First-principles data

Calculations on Hf3N4Nb in C2/c with r²SCAN yield a calculated band gap E_g of 0.0 eV.
Calculations on AsITe in C2/m with HISS yield a calculated largest spacing between adjacent energy levels near the Fermi level of 1.230 eV and a calculated energy separation between the highest filled and lowest empty states of 1.230 eV.
With TM, we obtain for Pd6Ni2AgSn3 in C2/m (remark: doubtful: the average over energy may be far from the value at the Fermi level itself, and can even change the other way) a mean density of states in a window of roughly ±0.4 eV centred on E_F of 0.361 states/eV per atom.
Calculations on the (110) surface plane of Ni2PtRu in P4/mmm (5.6 Å film) with HSE06 yield a calculated band gap E_g of 0.0 eV.